Calculated properties

crystal; space group; system; theory; result
hexagonal F3N; No. 186; element: F, hole: whole; r²SCAN, with a whole hole; "first-inflection energy of the fluorine K absorption edge with a full 1s core hole 687.2 eV; full-core-hole first-peak position in F 1s XAS 687.6 eV; F K-edge XANES first-peak cross section (full core hole) 2.585 Mb; energy of the strongest F K-edge peak (full core hole) 687.6 eV"
orthorhombic MoO6Pb3 (310); No. 36; -; r²SCAN; surface energy 0.23 J/m^2
orthorhombic PtSe3Sn; No. 62; -; r²SCAN+rVV10; "ρ 7.81 g/cm3; E_coh 3.95 eV per atom; electronic DOS g(E_F) 0.113 per eV per atom"
Cs8Ta6O19; I4/m; -; r²SCAN; calculated smallest direct band-gap energy E_g,dir 4.19 eV